We ran DFT-r2SCAN on Au₄CrPd₄ in I4/mmm (remark: not the ground state) and found that its formation energy is -0.14 eV/atom. When ZrSn2PtSe8 in C2 is calculated with BEEF-vdW (remark: doubtful: it includes the strain energy of another functional's geometry), the formation energy is -0.53 eV/atom. We ran PET-OMAD-S (machine-learned potential) on CdGePAs in I212121 and found that its formation energy is -0.07 eV/atom. When HfInIr₂ in I4/mmm is calculated with DFT-r2SCAN, the formation energy is -0.76 eV/atom. When LiNaNbTaTe₄ in C2/m is calculated with DFT-r2SCAN, the formation energy is -0.71 eV/atom. We ran rVV10 on SeTe₃TiZr in Pm and found that its formation energy is -0.84 eV/atom. When HfO₃Sr in Ima2 is calculated with DFT-r2SCAN, the formation energy is -3.55 eV/atom. Experiment gives HfO3Sr (monoclinic) a formation enthalpy of -1783.6 kJ/mol (298 K). When Al₃CuNb₂ in P6₃/mmc is calculated with mBEEF (remark: doubtful: it includes the strain energy of another functional's geometry), the formation energy is -0.46 eV/atom. We ran TM on Ni₅PdPt₂ in R3m (remark: doubtful: it includes the strain energy of another functional's geometry) and found that its formation energy is 0.02 eV/atom. When Bi₂Ga₄PSb in P-42m is calculated with rMS-RPBEl, the formation energy is -0.05 eV/atom. When AlGaGe₆Ni₈Y₄ in I-42m is calculated with DFT-r2SCAN, the formation energy is -0.73 eV/atom. We ran DFT-HSE06 on Zr2Ag2InSn3 in Fmmm and found that its formation energy is -0.27 eV/atom.